Ba2AlPaO6 [Fm-3m]; r2SCAN; cell volume per atom 14 Å3/atom
GeVO3 [R-3]; r²SCAN+U; cell volume per atom 10 Å3/atom